Calculated properties

We ran DFT-r2SCAN on an In atom (neighbours O at 2.08, 2.14, 2.18, 2.19 and 2.27 Å; H at 1.90 Å; nearest metal Ga at 2.98 Å; 1.9 Å from the defect) at an O vacancy holding two H (charge 0; as two H on metals; the missing O was bonded to 3 In and 1 Zn; nearest metals In at 1.8 Å, Zn at 2.0 Å, In at 2.2 Å, In at 2.6 Å and Ga at 3.5 Å) in amorphous InGaZnO$_{4}$ (remark: such values missed their lab check, which had only other elements; a learned potential made the glass; includes a lasting rearrangement of the glass) and found that its ¹¹⁵In C_Q is -154 MHz and its electric field gradient asymmetry parameter is 0.63.